Simulation summary

Task: estimate the ωB97M-V/SMD//B3LYP-D4 with no outer waters result for aqueous-phase [V(C₆H₄O₂)(H₂O)₄]+ (octahedral, triplet, ligand bound by 2 phenolic O; ligand, in any protonation state: catecholate).
Answer: IAO charge on V 1.46 e, total IAO partial charge on catecholate -1.17 e, ⟨q_IAO⟩ of the H₂O ligands 0.18 e, q_IAO(most positive H) 0.445 e and net spin population (α − β) on V 2.00